Calculated properties

CaIrO3 (space group P6322), Ga substituting for Ir, 1 in 6 by PET-OMAD-S (machine-learned potential) => substitution energy E_sub -2.4 eV
hexagonal Ge5Si (space group No. 189), (10-10) surface plane, film thickness: 11.9 Å, termination: H by SCAN => ionization potential (IP) 4.5 eV
Sr2ScTaO6 (space group C2/m), Mo substituting for Ta, 1 in 4 by DD-r2SCANH => calculated E_LUMO − E_HOMO 2.816 eV, net spin magnetic moment per cell 1 Bohr magnetons, largest atomic spin magnetic moment 0.597 Bohr magnetons
monoclinic ordered Cd0.2Zn0.8Se0.2Te0.8 (space group No. 8), neutral vacancy on the Te sublattice (VTe) (site 4 of 4), 30-atom host supercell by HSE06 => calculated widest DOS gap near the Fermi level EF 1.856 eV, calculated E_LUMO − E_HOMO 1.856 eV
trigonal Ba5Ta4O15 (space group No. 164), substitutional Nb impurity at the Ba site (NbBa) (site 1 of 3), 1 in every 5 substituted by PBEsol (remark: doubtful) => largest atomic spin magnetic moment 0.432 Bohr magnetons
tetragonal Na2CdSnS4 (space group No. 82), (100) surface plane, t_film = 6.4 Å by HSE06 => ionization potential (IP) 6.7 eV
monoclinic Y4BiAs2Se (space group No. 10), neutral Se on the As site (SeAs) (site 2 of 2), 32-atom host supercell by HSE06 => D(E) averaged from about 0.4 eV below to about 0.4 eV above EF 0.261 states/eV per atom
tetragonal MoRh2Al (space group No. 123), (110) surface plane, t_film = 6.0 Å by r2SCAN+D3(BJ)+SOC => work function Φ 4.7 eV
triclinic Pb8Sn4S9BrSe2 (space group No. 1), intermediate defect pair by HSE06 (remark: doubtful: it includes the strain energy of another functional's geometry) => E_int of the pair (< 0 for attraction) 0.210 eV
Ti6In2N (space group Fm-3m), (111) surface, 14.3 Å film by r²SCAN => ⟨dNN⟩ 2.276 Å, vertical distance between the film's topmost and bottommost nuclei 12.70 Å, minimum interatomic distance 2.044 Å
tetragonal Ta2W (space group No. 139), (001) surface plane, t_film = 14.6 Å by PBEsol => D(E) averaged from about 0.2 eV below to about 0.2 eV above EF 0.831 states/eV per atom
Sr2SbBr (space group R-3m), (11-20) surface, 7.1 Å film by BEEF-vdW => electron affinity (EA) 3.5 eV
trigonal MgZn5S4Se2 (space group No. 156), neutral vacancy on the Zn sublattice (VZn) (site 5 of 5), 36-atom host supercell by r²SCAN => average outward relaxation of the first-neighbor shell around the defect 0.028 Å, maximum atomic displacement in the host lattice 0.087 Å
monoclinic Eu2CN2Cl2 (space group No. 12), (100) surface plane, t_film = 9.4 Å by PBEsol+SOC => electron affinity (EA) 1.6 eV
CsNaHgTe2 (space group I-4m2), (100) surface, 4.8 Å film by HISS+SOC => ionization potential (IP) 4.5 eV
Pt2ZnGe2, (11-20) film, about 9 Å thick, orientation given in the ordered crystal's axes, with palladium in place of the outermost platinum by r²SCAN => work function Φ 4.5 eV
tetragonal ordered LaP0.2Sb0.8 (space group No. 139) by LDA => D(E) averaged from about 0.4 eV below to about 0.4 eV above EF 0.194 states/eV per atom
LaPtPdIn (space group P63mc) by PBEsol => heat of formation -0.9 eV per atom
hexagonal MgAuIn (space group No. 189), neutral interstitial H atom (H_{i}), supercell size: 27 atoms, reference: pure elements by r²SCAN => defect formation energy 0.7 eV
monoclinic WTi3Mo2C6 (space group No. 12), (110) surface plane, t_film = 8.6 Å by HSE06 => work function Φ 3.9 eV
YPd3Au4 (space group Immm), (100) surface, 7.9 Å film by PBEsol => work function Φ 4.6 eV
anatase-type ZrO2 (space group No. 141), (110) surface plane, t_film = 5.7 Å by PBEsol => ionization potential (IP) 6.7 eV
SrLaTeSe (space group R3m) by PET-OMat-S (machine-learned potential) (remark: without LO-TO splitting) => maximum zone-center phonon frequency (no LO-TO splitting) 151 cm⁻¹
rhombohedral NiCu2Al (space group No. 160) by HISS => D(E) averaged from about 0.2 eV below to about 0.2 eV above EF 0.229 states/eV per atom, Fermi-surface average of vF 9.610 10⁵ m/s
orthorhombic Sr2PtCu3Ge4 (space group No. 21), substitutional Al impurity at the Ge site (AlGe) (site 3 of 3), 1 in every 12 substituted by HSE06 => D(E) averaged from about 0.4 eV below to about 0.4 eV above EF 0.327 states/eV per atom
Cu2Sb3 (space group R-3c), (10-10) surface, 8.1 Å film by PBEsol => ⟨dNN⟩ 2.583 Å, vertical distance between the film's topmost and bottommost nuclei 6.814 Å, minimum interatomic distance 2.552 Å
tetragonal La4Sn2O (space group No. 139), (100) surface plane, t_film = 4.8 Å by HSE12s (remark: doubtful: it includes the strain energy of another functional's geometry) => γ_surf 0.8 J m⁻²
PdRh2S4 (space group I41/amd), neutral Rh-on-S antisite, 28-atom cell, from the pure elements by PET-MAD-S 1.6 (machine-learned potential) => defect formation energy 3.3 eV
monoclinic ordered HfS1.5Se0.5 (space group No. 6) by PBE0 => calculated widest DOS gap near the Fermi level EF 2.237 eV, calculated E_LUMO − E_HOMO 2.237 eV
Ti2Co4GaAl (space group P4/mmm), Pb substituting for Al, 1 in 4 by r²SCAN => unit-cell parameter a 4.133 Å, unit-cell parameter c 5.843 Å, average distance from the dopant site to its 8 nearest neighbors 2.623 Å, volume change per atom 2.522 %
Cd2Zn2S3Se (space group P2), neutral Zn vacancy (next to 4 S), 32-atom cell, from the pure elements by LDA (remark: doubtful: it includes the strain energy of another functional's geometry) => defect formation energy 3.9 eV
rhombohedral Mg2Rh3Ge2 (space group No. 166), (10-11) surface plane, t_film = 3.6 Å by PBEsol => work function Φ 3.8 eV